We ran B3LYP-D4/C-PCM with no outer waters on [GeCl2(H2O)](aq) (singlet, trigonal-pyramidal structure) and found that its highest harmonic wavenumber is 3773 cm-1.
When the [WF4(OH)(H2O)]⁻ anion in water (S = 1 state in an octahedral environment) is calculated with B3LYP-D4/C-PCM with no outer waters, the highest harmonic wavenumber is 3790 cm-1.
We ran B3LYP-D4/C-PCM with no outer waters on Co(C2H6NO)(H2O)4²⁺ (aq) (octahedral, singlet, ligand bound by 1 alcohol O and 1 amine N; ligand, in any protonation state: ethanolamine) and found that its highest harmonic wavenumber is 3788 cm-1.